Computed values

Crystal & Symmetry & Functional & Remark & Result \\
\hline
LaMn3AlN4 & P4/mmm, tetragonal & r2SCAN & - & largest atomic magnetic moment 2.85 Bohr magnetons; μ_0M_s 0.00 T; magnitude of the spin polarisation of the Fermi-level density of states 0.00 % \\
Zn3VO5 & C2/m, monoclinic & r²SCAN+U & - & largest atomic magnetic moment 1.50 Bohr magnetons; μ_0M_s 0.00 T; min(E_non-FM) − E_FM -51.3 meV per magnetic atom \\
BiFe12O19 & Ama2 & r²SCAN+U & the magnetic order is undecided & largest atomic magnetic moment 3.97 Bohr magnetons; μ_0M_s 0.70 T; magnitude of the spin polarisation of the Fermi-level density of states 100 %; min(E_non-FM) − E_FM -185 meV per magnetic atom \\
KBaMnFeVO5(PO4) & C2/m, monoclinic & r²SCAN+U & - & largest atomic magnetic moment 3.96 Bohr magnetons; μ_0M_s 0.00 T; min(E_non-FM) − E_FM -79 meV per magnetic atom \\